Simulation summary

When Zr at the coincidence interface of Cu(111) with Ta-terminated trigonal Ta2N(0001) (most stable site, one solute atom per 0.72 nm², matched at 13:9 surface cells, rotated by 13.9°, Ta2N strained by -1.2% and -1.2%) is calculated with DFT (r2SCAN) (remark: an idealized interface, with no sites tried inside the Ta2N), the shortest Zr-Cu distance from the solute is 2.62 Å, the Bader charge of the Zr solute is 1.52 e, the Hirshfeld magnetic moment of the Zr solute is 0.00 μB and the Voronoi volume of the Zr solute is 13.2 Å³.